Computed values

## (101)-oriented alpha-cristobalite SiO2 with a silanol number of 4.9 OH/nm2 (all single silanols), reaction O-SiH3* + MeOH → O-SiH2(OMe)* + H2 (co-reactant's ligand exchange; following O-H* + SiH3(NiPr2) → O-SiH3* + HNiPr2; the grafted Si is bonded to one O of the surface), 1.63 nm² supercell
transition-state theory on HSE06-D3(BJ)//r²SCAN+rVV10 with a CCSD(T) cluster correction results
remark: r2SCAN+rVV10 missed its lab check on barriers; a higher saddle may lie on the way
log10 of the rate of crossing the barrier in s⁻¹ (from the gas at 1 Torr, per free site, 100 °C): -12.2
log10 of the rate of crossing the barrier in s⁻¹ (from the gas at 1 Torr, per free site, 200 °C): -9.7
log10 of the rate of crossing the barrier in s⁻¹ (from the gas at 1 Torr, per free site, 300 °C): -8.1
log10 of the rate of crossing the barrier in s⁻¹ (from the gas at 1 Torr, per free site, 400 °C): -7.0
log10 of the rate constant of crossing the barrier in s⁻¹ (from the adsorbed state, 100 °C): -10.5
log10 of the rate constant of crossing the barrier in s⁻¹ (from the adsorbed state, 200 °C): -6.1